{"compound": "diamond cubic Si", "space_group": "Fd-3m, No. 227", "system": "O–N defect pair (O_i–N_Si), charge 0, spin 1/2, about C1 symmetry, nucleus: Si with 4 Si at 2.35 to 2.36 Å, 3.74 Å from the atom with the most spin", "method": "DD-PBE0 on HSE06 geometries", "spin density integrated over the atom's Voronoi cell [electrons]": 0.037}